First-principles data

Compound	Symmetry	Case	Theory	Result
Mg6Cd2Zn4Te3Se9	Pm	-	PBEsol	hole effective mass (harmonic mean over directions) 0.349 m_e; median of the energy distribution of optical transitions 5.053 eV
CrSCl	Pmmn	-	r²SCAN+rVV10	hole effective mass (harmonic mean over directions) 0.859 m_e; max. atomic spin moment m_s 3.039 Bohr magnetons
InAlS2Se	Cmc21	+3% biaxial strain in the (010) plane	LMBJ	hole effective mass (harmonic mean over directions) 1.041 m_e
In4Al3N7 (indium aluminum nitride)	R3m	-	PBEsol	hole effective mass (harmonic mean over directions) 0.655 m_e